{"compound": "orthorhombic Y₃ScIn₂N₆", "space_group": "Pmmm, orthorhombic", "method": "DFT-r2SCAN", "B0 [GPa]": 177}
{"compound": "orthorhombic ScZr₄In", "space_group": "Cmmm, orthorhombic", "method": "PET-OMat-S (machine-learned potential)", "B0 [GPa]": 72}
{"compound": "tetragonal Mg₄CoIr₃Sn₄", "space_group": "I4̄2m, tetragonal", "method": "MACE-MPA-0 (machine-learned potential)", "B0 [GPa]": 78}
{"compound": "trigonal Al₂GaB₃N₆", "space_group": "P31m, trigonal", "method": "DFT-PBEsol", "B0 [GPa]": 250}